* ordered AlAs$_{0.875}$Sb$_{0.125}$ (Cm, #8): DD-RSH-CAM calculated largest energy gap near the Fermi level 1.673 eV, calculated energy separation between the highest filled and lowest empty states 1.673 eV
* In7Te10 (R32), Cu substituting for In (site 3 of 3), 1 in 14: DD-r2SCANH calculated largest energy gap near the Fermi level 1.850 eV, calculated energy separation between the highest filled and lowest empty states 1.850 eV